DFT results

compound, symmetry, case, theory, remark, quadrupole coupling eQVzz/h of ¹¹⁵In [MHz], net spin on the atom (in its Voronoi cell) [electrons]
bixbyite In2O3, Ia-3, "Se on O's site, charge +1, spin 1/2, about C1 symmetry, nucleus: In with 6 O at 2.12 to 2.25 Å, 3.51 Å from the atom with the most spin", r2SCAN on HSE06 geometries, this charge is never the stable one, 107, -0.004